DFT results

Compound  System  Theory  Remark  Core-level In 3d5/2 binding-energy shift (relative to In bonded to 3 C in gaseous InMe3) [eV]
hydroxylated rutile SnO₂(110) with terminal OH groups at 4.7 per nm² and bridging OH groups at 4.7 per nm²  In atom (in C2H6In; bonded to 2 C, and to 2 O of the surface) of the adsorbed product of the step O-H* + InMe3 → O-InMe2* + CH4, θ = 0.78 nm⁻²  PBEsol ΔSCF on r²SCAN+rVV10 geometries  not checked against measurements; the product may have lower forms  -0.75